r²SCAN+SOC predicts that the (110) surface of Mg4Sc3Ag (P4/mmm) (9.8 Å film) has a density of states N(E) averaged over approximately EF ± 0.2 eV of 0.963 states/eV per atom.